Calculated properties

r2SCAN run on Ti2Ru3Al (P4/mmm, no. 123) finished: 400–700 nm absorption cross section per volume of a sphere in water in the small-particle limit = 6.6 μm²/μm³, 700–1350 nm absorption cross section per volume of a sphere in water in the small-particle limit = 4.6 μm²/μm³
r2SCAN run on GdPtSn (Pnma, no. 62) finished: compression modulus = 115 GPa
r2SCAN run on sodium bis(oxalato)borate (Cmcm, no. 63) finished: electron density-of-states effective mass = 6.7 mₑ, 300 K effective density of conduction-band states NC = 4.4e+20 per cm³, energy offset of the second conduction band from the first = 0.00 eV, hole effective mass = 11 mₑ, effective hole mass for density of states calculations = 13 mₑ, effective density of states in the valence band at 300 K = 1.2e+21 per cm³
r2SCAN run on Sc8IrGa2 (C2/m, no. 12) finished: average volume per atom = 21.1 Å³/atom
r2SCAN run on Li4RuPdGa2 (P-4m2), 99Ru Mössbauer spectrum finished: isomer shift (IS) at the Ru site relative to Ru metal = -0.30 mm/s, Mössbauer quadrupole coupling of ruthenium = 0.01 mm/s
r2SCAN run on zinc aluminum selenide (Fd-3m, no. 227) finished: electron density-of-states effective mass = 1.0 mₑ, 300 K effective density of conduction-band states NC = 2.5e+19 per cm³, energy offset of the second conduction band from the first = 0.00 eV, hole effective mass = 0.56 mₑ, effective hole mass for density of states calculations = 4.4 mₑ, effective density of states in the valence band at 300 K = 2.3e+20 per cm³
r2SCAN run on BaPt2Al3 (Cmcm, no. 63) finished: formation energy = -0.97 eV atom⁻¹
r2SCAN run on RbC4N5 (P2_1/c, no. 14) finished: ∂Eg/∂p = -94.2 meV/GPa, calculated derivative of the band gap with respect to ln V = 0.98 eV, calculated direct-gap volume deformation potential aV = 0.67 eV, bulk modulus under hydrostatic loading = 10.3 GPa